Calculations on the vapor-phase conversion of SiBr₄ and AlH₃ into SiHBr₃ and AlH₂Br by exchange of ligands with ωB97M-V//ωB97X-D3(BJ) (remark: not checked against measurements) yield a relative enthalpy ΔH of the singlet TS in step 2 of 2 at 298 K (separated reactants as zero) of 5.3 kJ/mol.
With PW6B95-D3(BJ)//ωB97X-D3(BJ), we obtain for the insertion ScBr₃(g) + SiCl₂(g) → Sc(SiBrCl₂)Br₂(g) (remark: the same calculation in ωB97M-V missed its lab check on transition metals' reaction enthalpies; the bond is only partly broken in the product) an enthalpy change from reactants to products at 298 K of -93.8 kJ/mol.
Calculations on a Zn atom (bonded to 3 O; 3.25 Å from the defect) at an O vacancy holding one H (charge +1; as H on metal; the missing O was bonded to 2 In and 1 Zn; nearest metals In at 1.7 Å, In at 2.4 Å, Ga at 3.1 Å, Zn at 3.3 Å and In at 3.6 Å) in InGaZnO₄ in a low-density amorphous state at 4.75 g/cm³ with LAK on r2SCAN geometries (remark: such values missed their lab check; a learned potential made the glass) yield a ⁶⁷Zn quadrupolar coupling constant C_Q of 57.5 MHz.
Calculations on substitutional phosphorus on the boron site (P_B) in cubic boron nitride (neutral, 1e20 defects/cm³) with PBEsol (partly with r2SCAN force constants) + T-matrix and Boltzmann transport (remark: the same calculation in r2SCAN missed its lab check; from a small supercell, whose images affect the defect strongly) yield a LTC at 300 K with a 20 nm boundary MFP of 54.9 W/mK, a LTC at 300 K with a 100 nm boundary MFP of 125 W/mK and a LTC at 300 K with a 1000 nm boundary MFP of 215 W/mK.
Calculations on CH₃C(CH₂)OH adsorbed on the Ir(111) surface with rev-vdW-DF2 yield a ΔE_ZPE upon adsorption of 0.03 eV, a q_ads (Bader) of -0.11 e, a Δφ on adsorption at 1.03 nm² per adsorbate of -0.79 eV and a highest unscaled harmonic adsorbate frequency ω_max of 3431 cm-1.
With r2SCAN+rVV10, we obtain for GaS monolayer, free-standing, with one top-side S point vacancy and one In atom (at the transition state for passing through) an out-of-plane position relative to the sheet center plane of -0.12 angstrom, a QB(In) of 0.57 e, a Hirshfeld atomic spin moment, In of 0.10 μ_B, a total spin moment M_tot of 1 μ_B, a distance of closest approach between In and S atoms of 2.51 angstrom and a distance of closest approach between In and Ga atoms of 2.53 angstrom.
With HSE06 on r2SCAN geometries, we obtain for an O atom (bonded to 1 In, 1 Ga and 1 Zn; 3.71 Å from the defect) at interstitial H (charge +1; as a hydroxyl; nearest metals Ga at 2.5 Å, In at 2.6 Å, Zn at 2.7 Å, Ga at 2.9 Å and Ga at 3.3 Å) in a-InGaZnO (In:Ga:Zn = 1:3:2) (remark: such values missed their lab check; a learned potential made the glass) a NQCC C_Q for ¹⁷O of 4.71 MHz.
Calculations on a Zn atom (in C2H5Zn; bonded to C, and to 3 N and Si of the surface) of reacted ZnEt2 (split into C2H5Zn (on N and Si) and C2H5 (on Si)) on bare β-Si3N4(0001) (coverage 0.67 per nm²) with r2SCAN on r2SCAN+rVV10 geometries (remark: the surface is metastable, as it has a lower form; other products may be lower; less sure, as electrons probably drifted into a level that the hole pulls down) yield a q_Bader(Zn) with the core hole (hole charge included) of 1.61 e and a screening electrons gained by the adsorbate with the core hole (Bader count, which overstates charge transfer) of 0.44.